Formula, Symmetry, System, Functional, Remark, Result
Y5Ge3C, #193, "substitutional Sn on the Ge site (Sn(Ge)), with 16.7% tin", HSE, -, DOS near EF (about ±0.4 eV) 0.319 states/eV per atom
Mg3Rh2PdIn3, #189, -, r²SCAN, -, DOS near EF (about ±0.4 eV) 0.419 states/eV per atom
CaB2NbO6, #148, -, optB86b-vdW, -, DOS near EF (about ±0.4 eV) 0.699 states/eV per atom
Ta7MoSi4, #71, closely spaced dopants, GGA-PBEsol, -, DOS near EF (about ±0.4 eV) 0.638 states/eV per atom; pair interaction energy (negative = attractive) 0.116 eV
MnPdP, #129, "neutral P vacancy (V(P)), 24 atoms per supercell", r²SCAN, -, DOS near EF (about ±0.4 eV) 0.386 states/eV per atom; spin polarization near the Fermi level -32.54 %; net spin magnetic moment per cell 20 μ_B; maximum site-projected spin moment 2.856 μ_B
Ta2BSe2, -, "substitutional S on the Se site (S(Se)) in a sheet, 1-in-14 replacement", GGA-PBEsol, -, DOS near EF (about ±0.4 eV) 0.353 states/eV per atom
Hf2PdSi2, P4/mbm, "Zr substituting for Hf, 1 in 12", SG4, -, DOS near EF (about ±0.4 eV) 0.348 states/eV per atom
Zr2VS4Te2, -, nanosheet, GGA-PBEsol, -, DOS near EF (about ±0.4 eV) 0.474 states/eV per atom; spin polarization near the Fermi level 55.36 %; maximum site-projected spin moment 1.046 μ_B
ε-elemental iron, -, "Ru on a lattice site (Ru(Fe)), 1-in-36 replacement", MS1, doubtful, DOS near EF (about ±0.4 eV) 0.696 states/eV per atom; net spin magnetic moment per cell 0.034 μ_B; maximum site-projected spin moment 2.491 μ_B
Ta4ZnC2P, P-6m2, "Ga substituting for Zn, 1 in 4", GGA-PBEsol, -, DOS near EF (about ±0.4 eV) 0.325 states/eV per atom
WRh5, #189, "neutral Rh-on-W antisite defect (Rh(W)), 36 atoms per supercell", r²SCAN, -, DOS near EF (about ±0.4 eV) 1.074 states/eV per atom
Pt2Sn3, #194, -, HISS, -, DOS near EF (about ±0.4 eV) 0.239 states/eV per atom
V5B2C, I4/mcm, "neutral B interstitial, 32-atom cell", LDA, -, DOS near EF (about ±0.4 eV) 0.432 states/eV per atom
Ti3CN2, Cmcm, -, r2SCAN+rVV10, -, DOS near EF (about ±0.4 eV) 0.343 states/eV per atom
HfTi5Nb2N8, I4/mmm, -, GGA-PBEsol, -, DOS near EF (about ±0.4 eV) 0.442 states/eV per atom
Ca3AlO, #221, -, SOGGA, -, DOS near EF (about ±0.4 eV) 0.547 states/eV per atom